DFT results

amorphous In-Zn oxide (In:Zn = 1:3), O atom (bonded to 2 In and 2 Zn; 2.77 Å from the defect) at an O vacancy holding two H (charge +2; as one H on metal and a hydroxyl; the missing O was bonded to 2 In and 2 Zn; nearest metals Zn at 1.8 Å, Zn at 2.3 Å, In at 2.5 Å, In at 2.6 Å and Zn at 2.8 Å) by LAK on r2SCAN geometries (remark: such values missed their lab check; a learned potential made the glass) -> C_Q (e²qQ/h) of ¹⁷O 3.81 MHz
aqueous-phase scission of the germanium–silicon bond in Ge(SiH3)3-SiH3 (a molecular model for SiGe) by the OH⁻ ion, 1 M etchant, +3 explicit H2O, direct reaction, no adduct formed by PBE0-D3(BJ)/SMD//B3LYP-D4 (remark: this method missed its lab check) -> ΔG(separated reactants → reactant complex) at 25 °C 34.2 kJ/mol, Gibbs free energy of the intermediate (bond cleaved, new group on the central atom) relative to the separated reactants at 25 °C 125.4 kJ/mol, Gibbs energy ΔG of transition state 2 (transfer of hydrogen) relative to the infinitely separated reactants at 25 °C 130.7 kJ/mol, Gibbs energy ΔG of the post-reactive complex relative to the reactants at infinite separation (25 °C) 53.8 kJ/mol
the gas-phase dissociative electron attachment e⁻ + SiCpH2 → SiH2 + Cp⁻ by PBE0-D3(BJ)//ωB97X-D3(BJ) (remark: not checked against measurements) -> thermodynamic threshold energy at 0 K 0.48 eV
Si2N2O (disilicon dinitride oxide) (Cmc21), P substituting for Si (P_Si), charge -2, spin 1/2, about C1 symmetry, nucleus: P with 1 O at 1.63 Å and 1 N at 1.76 Å, part of the defect and with the most spin by HSE06 (remark: this charge is never the stable one; the isotropic part lacks core polarization) -> smallest-magnitude principal value of the ³¹P hyperfine tensor -11.3 MHz, median-magnitude eigenvalue of A(³¹P) -45.5 MHz, ³¹P HFC A_zz (principal value of largest magnitude) 873 MHz
gas-phase dissociation GeF4(PMe3)⁻ (in loosely held pieces) → GeF4⁻ + PMe3 by ωB97M-V//ωB97X-D3(BJ) (remark: not checked against measurements) -> ΔE_diss(0 K) 0.35 eV
rutile-phase TiO2, (111)-oriented single-domain C2/c film, biaxial misfit strain u_m = +1%, parent rutile axes ordered a ≤ b, 0 K, fixed-strain boundary conditions by LDA (remark: the same calculation in r2SCAN+rVV10 missed its lab check; its symmetry isn't settled; undoped rutile TiO2 comes out much too soft) -> effective dielectric constant perpendicular to the film plane over a ±1 MV/cm field range 253, induced out-of-plane polarisation at a field of 1 MV/cm 22.30 μC cm⁻², energy density ∫E dP on charging to 1 MV/cm along the surface normal 9.72 J/cm³
bare Mo(110), reaction MoCl5 → MoCl4* + Cl* at a full inhibitor layer of methanethiol (bound by MeSH → CH3S* + ½ H2; 7.8 per nm²), less one molecule per cell,, 1.54 nm² cell, gas at 10 Pa by transition-state theory on optB88-vdW//r2SCAN+rVV10 (remark: not checked against measurements; each molecule is taken to wait as the bound ion; from a constrained structure, not a true saddle; the adsorbed precursor is ionized, so this holds only at about one per cell; the inhibitors move aside, over an unknown barrier; the product can fall back, so it assumes a further step that takes 1 s; with estimated vibrations) -> log10 of the net turnover frequency in s⁻¹ at 250 °C, neglecting competing reactions -10.8, log10 of the net turnover frequency in s⁻¹ at 400 °C, neglecting competing reactions -8.7, log10 of the net turnover frequency in s⁻¹ at 550 °C, neglecting competing reactions -7.4
amorphous InZnO_x (In/Zn = 1/5), Zn atom (bonded to 4 O at 1.90 to 2.01 Å), quenched, defect-free, sample ID 2 by r2SCAN with semicore states (remark: such values missed their lab check; a learned potential made the glass) -> ⁶⁷Zn quadrupole coupling C_Q (eQV_zz/h) -23.0 MHz
added oxygen atom in amorphous Ta50Si20N30, mean over cells, most stable site half filled in equilibrium with ideal triplet O2 gas by PBEsol on rescaled r2SCAN geometries (remark: not checked against measurements; the glass itself settled at a site, which makes this unsure; a learned potential made the glass) -> log₁₀[p_gas(25 °C)/bar] -102.2, log₁₀[p_gas(100 °C)/bar] -79.8, log₁₀[p_gas(400 °C)/bar] -40.1
Ta2Si (ditantalum silicide) (I4/mcm), Si-site vacancy (V_Si) by RPBE + transition-state theory with r2SCAN vibrations (remark: the same calculation in r2SCAN missed its lab check on diffusion in compounds) -> log₁₀ of the defect's own diffusivity parallel to c (cm²/s, not multiplied by defect concentration) at 300 °C -13.7
antipolar Pbca ZrO2 (010) slab in vacuum (6 cation layers), indexed using lattice parameters 10.1, 5.3 and 5.1 Å, applied biaxial strain of +1.5%, nothing adsorbed by LDA on r2SCAN+rVV10 geometries (remark: not checked against measurements) -> surface energy σ (mean of both faces, relative to the equally strained crystal) 1.67 J/m^2, energy with respect to strain-free monoclinic bulk (P21/c) 524.7 meV per cation, E_rel of the parent bulk at equal strain (ref. unstrained bulk m-phase, P21/c) 67.7 meV per cation, magnitude of the vacuum potential step across the slab 0.00 eV
TiCl3(ads) on TiSi2(021) (C49 structure, Si termination, a < c < b) by detailed balance with unit sticking on r2SCAN+rVV10//rev-vdW-DF2 (remark: the same calculation in rev-vdW-DF2 missed its lab check on binding energies; the surface itself rearranges) -> lg(k_des/s⁻¹) at T = 200 °C -6.6, lg(k_des/s⁻¹) at T = 300 °C -2.3, lg(k_des/s⁻¹) at T = 400 °C 0.6
Cu2O(100) with 5.6×10¹⁴ cm⁻² bridging OH (copper native oxide model), reaction C4H12NOSi* + H2O → C4H13NOSi + OH* at a full inhibitor layer of bis(dimethylamino)dimethylsilane (bound by SiMe2(NMe2)2 + H* → SiC4H12N* + C2H7N; 1.4 per nm²), supercell area of 1.43 nm² by HSE06-D3(BJ)//r2SCAN+rVV10 (remark: r2SCAN+rVV10 missed its lab check on layers' densities and losses; the saddle may be that of another motion) -> activation energy from the adsorbed state 1.88 eV, apparent barrier (transition state vs. separated reactants) 1.34 eV
uncovered (100) face of copper, O atom (bonded to 4 Cu of the surface) of reacted O3 (split into O (on Cu) and O2 (on Cu)), at a coverage of 0.99/nm² by RPBE ΔSCF on r2SCAN+rVV10 geometries (remark: other products may be lower) -> O 1s binding energy (referenced to the Fermi level, calibrated to one measured line) 529.12 eV
OH-covered a-SiO2 with 4.1 OH nm⁻², reaction O-H* + O-AlCl2* → (O)2AlCl* + HCl (later ligand exchange; following O-H* + AlCl3 → O-AlCl2* + HCl; the grafted Al is bonded to one O and one OH of the surface), surface supercell of 1.45 nm² by r2SCAN+rVV10 (remark: one patch of a glass that a learned potential made) -> d(H–Cl) at the TS (bond formed) 1.30 Å, TS bond length of the O–H bond that is cleaved 2.29 Å, TS bond length of the Al–Cl bond that is cleaved 2.36 Å, lower bound on the magnitude of the imaginary frequency at the transition state 444 cm-1
the reaction COH* → CO* + H* on Ni-terminated δ-Ni2Si(100) (axes b < a < c) by rev-vdW-DF2 -> breaking O-H bond distance at the TS 1.18 Å, imaginary frequency of the transition state (magnitude, rigid slab) 1154 cm-1, q_Bader(ads) at the TS -0.29 e, zero-point vibrational energy correction to the forward reaction barrier -0.19 eV
bare Ru(0001), reaction HfCp(NMe2)3 → C11H22HfN3* + H* (by C-H scission; HfCp(NMe2)3 = (cyclopentadienyl)tris(dimethylamido)hafnium) at a full inhibitor layer of iodoethane (bound by EtI → C2H4* + I* + ½ H2; 2.5 per nm²), 1.57 nm² cell, gas at 10 Pa by transition-state theory on rev-vdW-DF2//r2SCAN+rVV10 (remark: not checked against measurements; a product has no bond to the surface, and might desorb; an unconfirmed saddle; with estimated vibrations) -> common logarithm of the rate coefficient for the reverse process (per second) at 250 °C 11.1
the hcp Ru(0001) / 3 atomic planes of Ta-terminated rock-salt TaN(111) / fcc Rh(111) junction, listed from the bottom up, matched at 4:3:4 surface cells, strained by up to 0.3%, each crystal's close-packed rows turned from the last one's by 30° then 30° by r2SCAN (remark: an idealized interface) -> d between TaN and overlying rhodium 2.16 Å, min. N-Rh interatomic distance, TaN/Rh (top interface) 3.50 Å, min. Ta-Rh interatomic distance, TaN/Rh (top interface) 2.41 Å
a-InGaZnO4, In atom (bonded to 5 O at 2.07 to 2.18 Å), quenched, defect-free, sample ID 2 by r2SCAN with semicore states (remark: such values missed their lab check, which had only other elements; a learned potential made the glass) -> ¹¹⁵In quadrupolar coupling constant C_Q -175 MHz
aqueous half-reaction [MoO3(OH)]⁻ + 2 H2O + e⁻ ⇌ [MoO(OH)5]²⁻ by PBE0-D3(BJ)/SMD//B3LYP-D4 with no outer waters and a literature proton hydration energy (remark: the same calculation in ωB97M-V/SMD missed its lab check; the method's mean absolute error on like measurements is 0.38 V) -> standard electrode potential vs SHE -1.78 V
gas-phase reaction GaH2(OtBu) → GaH2 + OtBu by r2SCAN-D4//PBE0-D3(BJ) (remark: not checked against measurements) -> bond dissociation energy at 298 K (as an enthalpy) 377.5 kJ/mol
cubic strontium titanate (Pm-3m), Sb substituting for Sr (Sb_Sr) by DD-RSH-CAM -> charge-state transition level (+3/+1) referenced to the VBM 1.85 eV, charge-state transition level (+3/+1) under the CBM 2.42 eV
Ge (germanium) (Fd-3m), ordered alloy with Ti substituting for 1 of 16 Ge atoms, F-43m Ge15Ti cell, zero net charge, [111] tensile loading, transverse and shear stresses relaxed by r2SCAN -> lateral strain ε_lat parallel to [1-10] at 1% axial extension -0.2 %, lateral strain ε_lat parallel to [1-10] at 2.5% axial extension -0.5 %, lateral strain ε_lat parallel to [1-10] at 5% axial extension -1.0 %, lateral strain ε_lat parallel to [1-10] at 7.5% axial extension -1.5 %, lateral strain ε_lat parallel to [1-10] at 10% axial extension -1.8 %, lateral strain ε_lat parallel to [1-10] at 12.5% axial extension -2.2 %
beta-Si3N4 (P63/m), C on Si's site next to a vacancy of Si, charge -4, C1 symmetry by HSE06 at r2SCAN's lattice (remark: the structure may be metastable in r2SCAN; further local modes may be missing) -> shortest C–N bond length at the defect 1.246 Å